First-principles data

At the r²SCAN+rVV10 level, a short-circuited TaN(111)/Hf0.5Zr0.5O2(001)/TaN(111) capacitor with a polar Pca2_1 film and Ta-terminated electrodes (8 cation planes thick, ordered alloy, rock-salt TaN strained to fit the film, abrupt single-domain model, polarization counted from cubic fluorite, polarized from bottom to top, with one O moved from the film's outermost layer into the electrode at the top interface, one per 79 Å², neutral cell) (remark: not checked against measurements; an electrode reconstructed; the defect may be spread over several sites) shows a ΔNe (Bader, defect to top electrode's own atoms) of -0.28.